Relaxed structures from a DFT study of these cases:
- an O vacancy with added F near the interface of SiO2 on Si(001) (model 3)
- an O vacancy near the interface of SiO2 on Si(001) (model 3)

They can include metastable forms and reference structures, such as a clean host or a free molecule. Learned potentials proposed many of the starting structures, and made any amorphous part.

A periodic cell (FH6O68Si133, charge +1), relaxed in r2SCAN:
208
Lattice="10.8886 0 0 0 10.8886 0 0.5359 0.1607 30.0152" pbc="T T T"
O 2.804 8.193 0.132
O 8.312 2.708 0.234
Si 4.387 4.109 0.642
Si 1.648 7.106 0.602
Si 3.924 9.311 0.623
Si 1.285 1.284 0.716
Si 9.132 9.096 0.749
Si 7.243 1.567 0.774
Si 9.425 3.777 0.828
Si 7.445 7.377 0.77
Si 2.809 5.416 1.848
Si 5.57 8.211 1.941
Si 2.831 0.035 1.967
Si 8.321 5.519 1.969
Si 0.086 8.209 1.969
Si 5.67 2.773 2.056
Si 8.294 10.847 2.094
Si 0.043 2.624 2.167
Si 4.224 1.386 3.33
Si 1.484 4.09 3.322
Si 4.216 6.766 3.262
Si 1.454 9.57 3.345
Si 6.98 4.166 3.399
Si 9.712 6.791 3.378
Si 6.836 9.568 3.408
Si 9.629 1.271 3.513
Si 2.849 8.157 4.636
Si 2.853 2.741 4.692
Si 0.16 5.436 4.739
Si 5.555 5.472 4.721
Si 8.276 8.17 4.689
Si 5.53 0.044 4.767
Si 8.291 2.74 4.758
Si 0.143 10.852 4.813
Si 1.501 1.379 6.091
Si 6.914 1.395 6.111
Si 4.207 4.098 6.076
Si 9.678 4.078 6.1
Si 1.518 6.818 6.067
Si 6.927 6.826 6.081
Si 4.172 9.52 6.064
Si 9.629 9.499 6.108
Si 8.296 5.446 7.428
Si 2.861 5.461 7.448
Si 11.017 8.149 7.436
Si 5.558 8.188 7.437
Si 2.837 10.888 7.441
Si 0.138 2.719 7.465
Si 5.561 2.752 7.456
Si 8.285 10.902 7.452
Si 4.198 1.377 8.785
Si 9.651 1.363 8.83
Si 1.505 4.084 8.806
Si 6.942 4.099 8.812
Si 4.22 6.823 8.823
Si 9.666 6.788 8.793
Si 1.47 9.528 8.801
Si 6.909 9.552 8.808
Si 8.286 8.156 10.119
Si 2.869 2.73 10.171
Si 8.288 2.736 10.19
Si 11.024 5.427 10.155
Si 5.594 5.458 10.176
Si 2.84 8.189 10.173
Si 5.545 10.934 10.154
Si 11.015 10.88 10.18
Si 1.514 1.358 11.522
Si 6.877 1.401 11.543
Si 4.244 4.09 11.538
Si 9.677 4.09 11.546
Si 1.5 6.775 11.513
Si 6.962 6.818 11.534
Si 9.621 9.498 11.494
Si 4.189 9.592 11.522
Si 10.961 8.089 12.826
Si 5.58 8.228 12.815
Si 8.214 10.849 12.81
Si 11.055 2.713 12.867
Si 2.905 5.454 12.89
Si 8.324 5.456 12.92
Si 5.564 2.773 12.986
Si 2.85 10.928 12.95
Si 9.594 1.317 14.077
Si 1.429 9.437 14.126
Si 1.563 4.06 14.232
Si 4.277 6.898 14.2
Si 6.974 4.157 14.341
Si 9.67 6.792 14.329
Si 6.885 9.534 14.257
Si 4.204 1.412 14.385
Si 10.889 10.756 15.386
Si 8.375 2.679 15.547
Si 2.813 8.178 15.522
Si 11.105 5.396 15.599
Si 5.761 5.755 15.638
Si 8.281 8.211 15.632
Si 5.582 10.907 15.689
Si 3.049 2.977 15.759
O 1.081 0.885 16.091
Si 10.118 3.646 16.789
Si 7.267 1.152 16.944
Si 4.217 4.635 16.863
Si 1.798 6.566 16.895
Si 4.001 9.628 16.898
Si 9.412 9.77 16.914
Si 0.833 2.007 17.231
Si 6.917 7.139 17.22
O 2.346 2.607 17.259
O 3.023 5.618 17.442
O 8.351 10.911 17.459
H 3.105 10.546 17.657
O 5.016 4.01 18.146
H 9.737 4.015 18.167
O 1.091 7.217 18.219
O 6.749 1.983 18.264
O 9.996 9.006 18.254
Si 5.395 8.53 18.373
O 11.206 1.197 18.542
Si 6.311 3.409 18.879
O 7.564 4.455 18.902
O 9.572 6.445 18.968
Si 10.633 7.688 18.955
Si 8.001 6.021 19.058
O 6.014 9.805 19.241
O 4.819 7.503 19.552
Si 10.925 1.224 20.122
O 5.853 3.19 20.41
O 9.335 1.157 20.495
O 11.045 8.116 20.467
O 4.706 0.818 20.72
O 0.667 2.594 20.672
O 7.719 6.297 20.701
Si 5.67 10.414 20.701
O 0.71 10.769 20.755
O 3.262 2.957 21.029
Si 4.554 7.708 21.131
Si 4.732 2.356 21.221
O 1.596 4.956 21.401
Si 10.949 9.433 21.397
O 7.05 10.867 21.386
O 3.051 7.258 21.49
O 4.902 9.236 21.536
Si 8.608 0.245 21.627
Si 1.779 3.332 21.567
O 9.37 9.704 21.686
Si 6.927 6.002 22.038
O 5.538 6.754 22.042
Si 2.347 6.054 22.312
O 6.994 4.558 22.694
O 5.229 2.506 22.766
O 0.814 9.158 22.799
O 8.749 0.983 23.053
O 1.509 2.821 23.072
O 3.505 5.238 23.101
O 1.371 6.674 23.438
F 7.729 6.922 23.364
Si 6.188 3.461 23.641
H 1.958 3.229 23.82
Si 0.687 8.039 23.943
O 10.002 7.684 24.141
Si 8.104 1.198 24.507
O 7.22 2.559 24.477
O 5.329 4.345 24.679
Si 3.906 5.108 24.654
Si 8.668 7.222 24.821
O 7.181 10.79 24.895
O 2.723 4.206 25.299
O 4.044 6.57 25.313
O 1.259 8.554 25.339
O 9.324 1.397 25.54
O 8.698 5.787 25.509
O 7.948 8.376 25.634
O 5.442 8.806 25.704
H 2.761 10.549 25.77
Si 6.853 9.579 25.922
O 0.743 2.691 26.163
Si 4.53 7.651 26.422
Si 2.104 9.417 26.431
Si 2.026 3.563 26.616
Si 10.155 2.21 26.66
O 9.323 3.578 26.974
Si 8.958 5.149 27.017
O 3.234 8.398 27.033
O 3.118 2.61 27.317
O 5.28 4.148 27.413
O 6.922 10.185 27.413
O 5.392 6.828 27.524
O 1.633 4.786 27.583
O 10.185 6.014 27.645
O 1.092 9.968 27.56
O 5.369 1.439 27.731
O 7.586 5.364 27.815
O 10.352 1.184 27.895
Si 4.561 2.811 28.017
Si 6 5.437 28.109
Si 6.141 0.23 28.501
Si 0.573 5.528 28.552
Si 11.017 10.758 28.598
O 9.906 9.726 29.176
O 1.357 6.734 29.279
H 7.697 7.303 29.349
O 5.089 10.174 29.285
O 7.21 0.923 29.479
O 4.404 3.11 29.597
O 10.872 4.447 29.581
H 2.328 2.366 29.71
O 5.752 5.352 29.707
O 0.946 0.321 29.906

A periodic cell (FH6O68Si133, net moment 1 μB), relaxed in r2SCAN:
208
Lattice="10.8886 0 0 0 10.8886 0 0.5359 0.1607 30.0152" pbc="T T T"
O 2.824 8.219 0.195
O 8.344 2.749 0.287
Si 1.291 1.288 0.746
Si 4.369 4.149 0.707
Si 1.673 7.137 0.674
Si 9.147 9.134 0.75
Si 3.931 9.348 0.68
Si 7.247 1.644 0.84
Si 7.462 7.405 0.779
Si 9.481 3.785 0.892
Si 2.802 5.439 1.918
Si 2.829 0.056 2.019
Si 8.344 5.548 1.978
Si 0.087 8.247 2.001
Si 5.585 8.225 1.963
Si 5.671 2.826 2.117
Si 8.292 10.873 2.107
Si 0.051 2.599 2.232
Si 4.226 6.788 3.297
Si 4.229 1.411 3.364
Si 1.48 4.092 3.364
Si 6.998 4.209 3.431
Si 9.716 6.817 3.4
Si 1.452 9.591 3.386
Si 6.842 9.585 3.424
Si 9.617 1.266 3.558
Si 2.854 2.752 4.726
Si 2.847 8.168 4.662
Si 8.274 8.185 4.708
Si 5.53 0.052 4.783
Si 8.285 2.753 4.781
Si 0.15 5.444 4.759
Si 5.56 5.495 4.752
Si 0.135 10.855 4.854
Si 1.496 1.387 6.113
Si 6.908 1.402 6.126
Si 4.21 4.108 6.094
Si 9.672 4.086 6.119
Si 1.513 6.821 6.081
Si 6.926 6.845 6.103
Si 4.169 9.531 6.08
Si 9.621 9.499 6.134
Si 8.283 5.45 7.438
Si 11.006 8.142 7.449
Si 11.017 2.722 7.479
Si 5.55 2.751 7.467
Si 2.853 5.461 7.458
Si 5.548 8.196 7.451
Si 2.827 10.89 7.453
Si 8.273 10.903 7.464
Si 4.186 1.375 8.792
Si 9.64 1.361 8.834
Si 1.496 4.082 8.814
Si 6.931 4.096 8.812
Si 4.208 6.822 8.825
Si 9.652 6.784 8.802
Si 1.458 9.524 8.801
Si 6.898 9.553 8.818
Si 8.268 8.149 10.123
Si 2.852 2.721 10.174
Si 8.271 2.73 10.183
Si 5.576 5.447 10.169
Si 11.003 5.415 10.154
Si 2.82 8.179 10.167
Si 5.528 10.928 10.156
Si 10.999 10.869 10.175
Si 1.493 1.343 11.515
Si 6.863 1.395 11.532
Si 4.229 4.08 11.532
Si 9.656 4.074 11.539
Si 1.476 6.762 11.499
Si 6.94 6.799 11.523
Si 9.609 9.489 11.489
Si 4.166 9.58 11.51
Si 10.94 8.069 12.816
Si 5.544 8.2 12.789
Si 8.2 10.845 12.792
Si 11.027 2.689 12.856
Si 2.87 5.435 12.866
Si 8.296 5.431 12.906
Si 2.823 10.906 12.936
Si 5.546 2.756 12.973
Si 9.572 1.301 14.081
Si 1.406 9.412 14.116
Si 1.535 4.034 14.206
Si 4.224 6.878 14.17
Si 6.863 9.51 14.197
Si 6.949 4.132 14.332
Si 9.644 6.764 14.304
Si 4.181 1.387 14.356
Si 10.86 10.717 15.377
Si 2.783 8.158 15.521
Si 8.351 2.659 15.554
Si 11.077 5.362 15.572
Si 5.699 5.729 15.582
Si 8.235 8.185 15.569
Si 5.555 10.857 15.626
Si 3.021 2.946 15.724
O 1.063 0.811 16.108
Si 10.122 3.602 16.775
Si 4.173 4.604 16.829
Si 7.223 1.083 16.884
Si 1.753 6.536 16.878
Si 3.992 9.61 16.88
Si 9.37 9.713 16.877
Si 6.845 7.117 17.113
Si 0.824 1.959 17.226
O 2.335 2.565 17.222
O 2.978 5.582 17.407
O 8.318 10.862 17.41
H 3.096 10.558 17.599
O 4.951 3.945 18.096
O 6.617 1.861 18.183
H 9.831 3.983 18.17
O 1.023 7.156 18.196
O 9.942 8.939 18.206
Si 5.364 8.508 18.376
O 7.566 4.301 18.54
O 11.199 1.198 18.558
Si 6.279 3.329 18.768
Si 7.912 5.888 18.81
O 9.481 6.373 18.868
Si 10.546 7.609 18.92
O 6.023 9.771 19.224
O 4.712 7.52 19.52
Si 10.93 1.188 20.148
O 5.904 3.14 20.318
O 7.32 6.101 20.292
O 10.95 8.036 20.431
O 9.34 1.163 20.517
O 4.686 0.806 20.657
O 0.718 2.524 20.723
Si 5.653 10.401 20.681
O 0.669 10.684 20.717
O 3.307 2.989 20.937
Si 4.549 7.678 21.136
Si 4.763 2.35 21.153
O 1.609 4.93 21.417
Si 10.871 9.361 21.362
O 7.019 10.913 21.361
O 3.024 7.268 21.516
O 4.886 9.228 21.507
Si 8.584 0.229 21.62
Si 1.846 3.313 21.56
O 9.294 9.664 21.598
Si 7.027 6.038 21.889
O 5.546 6.728 21.982
Si 2.315 6.063 22.333
O 6.957 4.543 22.566
O 5.231 2.497 22.699
O 0.701 9.103 22.782
O 8.778 0.897 23.073
O 1.672 2.778 23.073
O 3.479 5.279 23.14
O 1.269 6.648 23.421
Si 6.208 3.483 23.543
H 2.1 3.232 23.805
Si 0.567 8.001 23.95
F 7.321 7.213 24.176
O 9.888 7.709 24.209
O 7.228 2.553 24.387
Si 8.13 1.219 24.509
O 5.35 4.31 24.641
Si 3.975 5.143 24.66
O 7.269 10.813 25.009
Si 8.611 7.349 25.093
O 4.179 6.599 25.322
O 1.232 8.518 25.318
O 2.785 4.276 25.356
O 9.345 1.519 25.531
H 2.697 10.552 25.68
O 8.807 5.894 25.754
O 5.616 8.83 25.822
O 0.75 2.772 26.149
O 8.225 8.558 26.098
Si 7 9.641 26.099
Si 4.622 7.694 26.43
Si 2.099 9.404 26.369
Si 2.015 3.653 26.627
Si 10.181 2.273 26.676
O 3.285 8.445 26.961
O 9.378 3.62 27.12
Si 8.963 5.183 27.198
O 3.044 2.692 27.414
O 5.21 4.219 27.474
O 1.123 9.946 27.547
O 1.569 4.885 27.564
O 5.401 6.878 27.606
O 6.939 10.329 27.552
O 5.297 1.509 27.786
O 10.408 1.194 27.87
O 7.552 5.31 27.953
O 10.109 6.044 27.973
Si 4.501 2.882 28.075
Si 5.97 5.476 28.182
Si 6.093 0.339 28.581
Si 11.064 10.767 28.572
Si 0.597 5.542 28.667
O 9.941 9.763 29.188
O 1.413 6.745 29.358
H 7.695 7.335 29.363
O 5.058 10.259 29.362
O 7.131 1.064 29.564
O 4.385 3.154 29.668
O 11.046 4.402 29.718
H 2.342 2.418 29.796
O 5.703 5.41 29.783
O 1.006 0.333 29.88

A periodic cell (FH6O68Si133, charge -1), relaxed in r2SCAN:
208
Lattice="10.8886 0 0 0 10.8886 0 0.5359 0.1607 30.0152" pbc="T T T"
O 2.831 8.222 0.2
O 8.348 2.745 0.292
Si 4.383 4.151 0.712
Si 1.679 7.137 0.677
Si 3.938 9.35 0.689
Si 1.3 1.299 0.754
Si 7.258 1.63 0.843
Si 7.473 7.41 0.799
Si 9.158 9.133 0.767
Si 9.475 3.792 0.896
Si 2.817 5.443 1.922
Si 2.836 0.059 2.026
Si 8.35 5.549 1.995
Si 0.098 8.245 2.011
Si 5.594 8.234 1.975
Si 5.681 2.819 2.117
Si 8.308 10.873 2.122
Si 0.061 2.614 2.232
Si 4.239 6.792 3.306
Si 4.24 1.412 3.372
Si 1.496 4.097 3.371
Si 7.005 4.205 3.44
Si 9.729 6.817 3.413
Si 1.464 9.592 3.396
Si 6.857 9.588 3.439
Si 9.635 1.274 3.564
Si 2.869 2.756 4.73
Si 2.864 8.174 4.667
Si 8.291 8.188 4.714
Si 5.545 0.058 4.791
Si 8.301 2.758 4.784
Si 0.169 5.447 4.766
Si 5.573 5.498 4.758
Si 0.151 10.861 4.858
Si 1.515 1.391 6.121
Si 6.927 1.408 6.131
Si 4.225 4.112 6.102
Si 9.69 4.088 6.125
Si 1.534 6.826 6.088
Si 6.945 6.848 6.111
Si 4.187 9.534 6.087
Si 9.639 9.503 6.14
Si 8.307 5.453 7.441
Si 0.14 8.149 7.449
Si 0.148 2.728 7.482
Si 5.573 2.757 7.467
Si 2.873 5.468 7.462
Si 5.568 8.202 7.454
Si 2.85 10.895 7.456
Si 8.293 10.909 7.464
Si 4.213 1.38 8.794
Si 9.661 1.367 8.838
Si 1.517 4.088 8.818
Si 6.955 4.1 8.816
Si 4.23 6.829 8.831
Si 9.678 6.788 8.804
Si 1.482 9.527 8.805
Si 6.921 9.56 8.822
Si 8.295 8.155 10.117
Si 2.883 2.73 10.168
Si 8.296 2.736 10.188
Si 11.03 5.424 10.158
Si 5.603 5.455 10.168
Si 2.843 8.186 10.173
Si 5.553 10.934 10.16
Si 11.025 10.876 10.173
Si 1.527 1.351 11.506
Si 6.886 1.403 11.541
Si 4.255 4.09 11.532
Si 9.684 4.084 11.543
Si 1.504 6.769 11.513
Si 6.97 6.807 11.521
Si 9.636 9.492 11.486
Si 4.194 9.583 11.517
Si 11.073 2.704 12.846
Si 10.963 8.079 12.823
Si 5.577 8.2 12.794
Si 8.229 10.843 12.787
Si 2.908 5.445 12.879
Si 8.324 5.445 12.909
Si 2.852 10.917 12.934
Si 5.57 2.774 12.975
Si 9.622 1.304 14.049
Si 1.442 9.42 14.116
Si 1.573 4.045 14.219
Si 4.274 6.876 14.195
Si 6.898 9.505 14.203
Si 6.974 4.152 14.336
Si 9.666 6.777 14.319
Si 4.205 1.404 14.356
Si 10.889 10.727 15.368
Si 8.401 2.668 15.501
Si 2.824 8.168 15.52
Si 11.111 5.38 15.579
Si 5.742 5.736 15.64
Si 8.246 8.177 15.606
Si 5.592 10.875 15.606
Si 3.055 2.958 15.748
O 1.073 0.83 16.117
Si 7.273 1.111 16.832
Si 10.134 3.622 16.764
Si 4.211 4.604 16.882
Si 1.793 6.554 16.888
Si 4.022 9.645 16.863
Si 9.398 9.726 16.868
Si 0.831 1.979 17.232
O 2.345 2.577 17.235
Si 6.873 7.131 17.204
O 3.005 5.59 17.425
O 8.35 10.885 17.39
H 3.117 10.603 17.556
O 6.685 1.943 18.09
H 9.781 3.991 18.146
O 4.968 3.956 18.17
O 1.069 7.197 18.197
O 9.985 8.976 18.203
Si 5.366 8.56 18.39
O 11.196 1.225 18.564
O 7.58 4.366 18.682
Si 6.318 3.344 18.808
O 9.538 6.402 18.854
Si 10.587 7.644 18.92
Si 7.959 5.949 18.969
O 6.015 9.819 19.249
O 4.665 7.602 19.525
Si 10.93 1.218 20.155
O 6.007 2.901 20.32
O 10.979 8.075 20.431
O 9.339 1.191 20.526
O 7.586 6.209 20.525
O 4.605 0.785 20.711
O 0.733 2.552 20.722
Si 5.627 10.427 20.712
O 0.672 10.719 20.728
O 3.333 3.031 20.902
Si 4.517 7.743 21.149
Si 4.756 2.33 21.17
Si 6.276 5.523 21.338
Si 10.878 9.391 21.367
O 7.004 10.943 21.377
O 1.619 4.943 21.456
O 2.997 7.299 21.512
O 4.828 9.286 21.536
Si 8.575 0.249 21.621
Si 1.876 3.328 21.554
O 9.3 9.69 21.597
O 5.577 6.877 21.994
Si 2.342 6.084 22.35
O 6.886 4.601 22.608
O 5.196 2.506 22.722
O 0.716 9.129 22.78
O 8.779 0.907 23.079
O 1.736 2.755 23.057
O 3.522 5.311 23.148
O 1.331 6.679 23.463
Si 6.184 3.496 23.56
H 2.137 3.221 23.797
F 7.538 7.227 23.897
Si 0.656 8.052 23.975
O 10.016 7.739 24.339
O 7.222 2.563 24.385
Si 8.118 1.228 24.508
O 5.315 4.268 24.697
Si 3.967 5.139 24.681
Si 8.634 7.34 25.015
O 7.249 10.823 25.001
O 2.744 4.282 25.337
O 1.387 8.63 25.282
O 4.155 6.579 25.379
O 9.334 1.515 25.537
O 8.75 5.886 25.713
O 5.586 8.822 25.792
H 2.83 10.632 25.84
O 8.165 8.518 26.028
Si 6.975 9.627 26.065
O 0.758 2.751 26.169
Si 2.177 9.457 26.426
Si 4.627 7.687 26.459
Si 2.023 3.642 26.628
Si 10.175 2.269 26.678
O 3.314 8.449 27.034
O 9.382 3.629 27.097
Si 8.972 5.198 27.158
O 3.087 2.693 27.385
O 5.252 4.224 27.488
O 6.924 10.299 27.532
O 1.599 4.86 27.591
O 5.442 6.887 27.62
O 1.133 9.959 27.565
O 5.329 1.514 27.8
O 10.393 1.192 27.877
O 10.149 6.056 27.892
O 7.592 5.325 27.972
Si 4.531 2.888 28.075
Si 6.009 5.483 28.197
Si 6.113 0.323 28.579
Si 11.064 10.774 28.586
Si 0.602 5.549 28.652
O 9.95 9.761 29.202
O 1.415 6.747 29.359
H 7.71 7.337 29.383
O 5.069 10.26 29.369
O 7.168 1.029 29.561
O 4.389 3.167 29.665
O 11.007 4.428 29.703
H 2.354 2.417 29.793
O 5.732 5.41 29.797
O 0.999 0.351 29.893

A periodic cell (FH6O68Si133, charge +1), relaxed in HSE06:
208
Lattice="10.8886 0 0 0 10.8886 0 0.5359 0.1607 30.0152" pbc="T T T"
O 2.817 8.183 0.167
O 8.315 2.706 0.271
Si 1.664 7.096 0.631
Si 1.297 1.272 0.738
Si 4.402 4.114 0.659
Si 3.934 9.302 0.654
Si 7.249 1.563 0.799
Si 7.463 7.374 0.81
Si 9.149 9.097 0.776
Si 9.431 3.771 0.86
Si 2.828 5.415 1.875
Si 2.831 0.019 1.995
Si 8.33 5.513 2.002
Si 0.097 8.201 1.992
Si 5.582 8.205 1.969
Si 5.673 2.767 2.075
Si 8.302 10.843 2.116
Si 0.053 2.613 2.186
Si 4.228 1.379 3.346
Si 1.495 4.083 3.337
Si 4.228 6.762 3.287
Si 6.983 4.159 3.419
Si 9.723 6.786 3.4
Si 1.46 9.559 3.37
Si 6.845 9.564 3.427
Si 9.636 1.266 3.532
Si 2.86 2.735 4.705
Si 5.562 5.466 4.74
Si 2.858 8.149 4.655
Si 8.284 8.165 4.702
Si 5.537 0.04 4.779
Si 8.297 2.734 4.771
Si 0.172 5.428 4.752
Si 0.148 10.845 4.829
Si 1.508 1.373 6.1
Si 6.92 1.391 6.12
Si 4.213 4.091 6.086
Si 9.686 4.072 6.107
Si 1.527 6.811 6.079
Si 6.936 6.822 6.091
Si 4.18 9.516 6.074
Si 9.634 9.494 6.119
Si 8.304 5.44 7.431
Si 0.135 8.143 7.439
Si 5.565 8.184 7.441
Si 2.843 10.883 7.446
Si 0.143 2.714 7.469
Si 5.567 2.747 7.46
Si 2.868 5.454 7.455
Si 8.29 10.896 7.456
Si 4.204 1.372 8.784
Si 9.656 1.358 8.829
Si 1.51 4.079 8.807
Si 6.949 4.094 8.81
Si 4.225 6.818 8.823
Si 9.672 6.783 8.793
Si 1.475 9.523 8.799
Si 6.915 9.548 8.808
Si 8.292 8.151 10.112
Si 2.874 2.725 10.164
Si 8.292 2.73 10.186
Si 11.03 5.424 10.15
Si 5.601 5.454 10.169
Si 2.843 8.184 10.168
Si 5.55 10.93 10.15
Si 11.02 10.875 10.173
Si 1.519 1.352 11.509
Si 6.881 1.396 11.538
Si 4.249 4.085 11.526
Si 9.679 4.088 11.533
Si 1.504 6.771 11.507
Si 6.966 6.814 11.522
Si 9.626 9.493 11.482
Si 4.191 9.588 11.512
Si 11.059 2.709 12.845
Si 10.965 8.089 12.815
Si 5.581 8.223 12.797
Si 8.219 10.841 12.796
Si 2.912 5.449 12.874
Si 8.325 5.452 12.902
Si 2.853 10.924 12.936
Si 5.564 2.769 12.973
Si 9.601 1.314 14.053
Si 1.434 9.437 14.114
Si 1.565 4.054 14.205
Si 4.28 6.894 14.182
Si 6.883 9.527 14.237
Si 6.972 4.156 14.319
Si 9.666 6.791 14.307
Si 4.202 1.407 14.368
Si 10.884 10.752 15.367
Si 8.377 2.675 15.51
Si 2.819 8.174 15.503
Si 11.109 5.394 15.56
Si 5.761 5.751 15.619
Si 8.265 8.196 15.612
Si 3.039 2.97 15.736
Si 5.584 10.902 15.664
O 1.062 0.864 16.109
Si 10.114 3.651 16.744
Si 4.212 4.628 16.835
Si 7.269 1.152 16.907
Si 1.796 6.559 16.864
Si 4.01 9.623 16.878
Si 9.398 9.76 16.876
Si 0.821 2.014 17.217
O 2.334 2.607 17.23
Si 6.909 7.13 17.212
O 3.019 5.611 17.408
O 8.347 10.908 17.418
H 3.112 10.543 17.628
O 5.019 4.009 18.112
H 9.717 4.04 18.11
O 6.751 1.991 18.219
O 1.076 7.203 18.18
O 9.991 8.992 18.206
Si 5.393 8.528 18.365
O 11.188 1.252 18.549
Si 6.306 3.405 18.851
O 7.558 4.451 18.892
Si 10.628 7.686 18.921
O 9.565 6.448 18.958
Si 7.998 6.013 19.051
O 6.007 9.801 19.233
O 4.816 7.508 19.546
Si 10.916 1.247 20.128
O 5.837 3.173 20.374
O 11.051 8.133 20.422
O 9.332 1.175 20.513
O 4.701 0.808 20.713
O 0.66 2.603 20.702
O 7.727 6.28 20.696
Si 5.669 10.409 20.693
O 0.702 10.781 20.73
O 3.256 2.947 21.029
Si 4.563 7.708 21.126
Si 4.728 2.347 21.202
O 1.606 4.953 21.427
Si 10.946 9.44 21.36
O 7.05 10.865 21.37
O 3.066 7.248 21.49
O 4.906 9.234 21.53
Si 8.605 0.239 21.622
Si 1.784 3.33 21.584
O 9.367 9.699 21.645
Si 6.939 6.002 22.036
O 5.558 6.765 22.032
Si 2.355 6.06 22.324
O 5.235 2.503 22.74
O 6.982 4.56 22.692
O 0.803 9.164 22.765
O 8.745 0.937 23.064
O 1.53 2.813 23.087
O 3.506 5.251 23.124
O 1.374 6.698 23.433
F 7.755 6.903 23.368
Si 6.183 3.452 23.627
H 1.967 3.226 23.836
Si 0.692 8.066 23.926
O 10.012 7.709 24.153
O 7.221 2.548 24.449
Si 8.104 1.191 24.51
O 5.317 4.311 24.677
Si 3.91 5.099 24.671
Si 8.684 7.235 24.831
O 7.18 10.797 24.929
O 2.72 4.214 25.319
O 4.076 6.553 25.333
O 1.28 8.605 25.303
O 9.325 1.418 25.533
O 8.734 5.808 25.53
O 7.948 8.383 25.634
O 5.448 8.8 25.735
H 2.789 10.57 25.816
Si 6.854 9.58 25.946
O 0.752 2.685 26.183
Si 4.534 7.641 26.441
Si 2.112 9.426 26.434
Si 2.03 3.562 26.634
Si 10.158 2.211 26.663
O 9.338 3.585 26.98
Si 8.973 5.156 27.033
O 3.225 8.383 27.025
O 3.131 2.62 27.332
O 5.304 4.14 27.433
O 6.916 10.183 27.438
O 1.627 4.773 27.608
O 5.386 6.82 27.551
O 1.084 9.954 27.559
O 10.194 6.009 27.682
O 5.366 1.437 27.772
O 7.594 5.375 27.814
O 10.345 1.166 27.883
Si 4.57 2.816 28.039
Si 6.012 5.434 28.125
Si 6.145 0.228 28.532
Si 0.58 5.518 28.585
Si 11.022 10.754 28.6
O 9.924 9.726 29.206
O 1.376 6.711 29.314
O 5.103 10.173 29.325
H 7.72 7.29 29.39
O 7.214 0.922 29.505
O 4.4 3.13 29.612
O 10.876 4.446 29.617
O 5.775 5.345 29.722
H 2.377 2.361 29.762
O 0.965 0.338 29.889
